DFT results

α-cristobalite SiO2(101) slab with single (Q3) silanols at a coverage of 4.9 nm⁻², C atom (in C8H19HfN2O2; bonded to 3 H and N; one of 2 alike) of the adsorbed product of the step O-Hf(NEtMe)3* + AcOH → O-Hf(NEtMe)2(OAc)* + HNEtMe (earlier: Hf(NEtMe)4 binds at O-H and loses NEtMe as HNEtMe), adsorbate coverage of 0.61 per nm² by r²SCAN ΔSCF on r²SCAN+rVV10 geometries (remark: its lab check passed, but had no case like this; the product may have lower forms) → binding energy Eb of the carbon 1s level with respect to the vacuum level of the surface without adsorbates (calibrated to one measured line) 290.57 eV